DFT results

- Li2HfWO6 (space group #146): PET-OMat-S (machine-learned potential) volume per atom 11.0 Å³ per atom
- Zn2NBr (space group Pnma), +2.4% biaxial strain in the (100) plane: DFT (PBE) volume per atom 19.4 Å³ per atom
- Ba2SrZr3O9 (space group #38): SevenNet-l3i5 (machine-learned potential) (remark: without LO-TO splitting) maximum zone-center phonon frequency (no LO-TO splitting) 758 cm^-1
- hcp Cd (space group P63/mmc), -1% biaxial strain in the (0001) plane: DFT (PBE) min. optical phonon freq. at Γ (imag. as negative) 29.69 cm^-1